Computed values

cubic Ti$_3$Cd$_3$O in #227 by DFT (PBEsol) → calculated density 7.46 g/cc, energy above the convex hull of competing phases 167 meV per atom, electronic density of states at the Fermi level N(E$_F$) 0.76 per eV per atom
tetragonal AgAlGeTe$_4$ in #82 by r2SCAN meta-GGA → calculated density 5.36 g/cc, energy above the convex hull of competing phases -7 meV per atom, cohesive energy of the solid 3.05 eV per atom
trigonal Ti$_{36}$Ni in #164, no spin by r2SCAN meta-GGA → calculated density 4.64 g/cc, cohesive energy of the solid 4.63 eV per atom, electronic density of states at the Fermi level N(E$_F$) 1.128 per eV per atom
rhombohedral SrCu$_4$As$_2$ in #166 by r2SCAN meta-GGA → calculated density 6.93 g/cc, energy above the convex hull of competing phases 28 meV per atom, cohesive energy of the solid 3.71 eV per atom, electronic density of states at the Fermi level N(E$_F$) 0.21 per eV per atom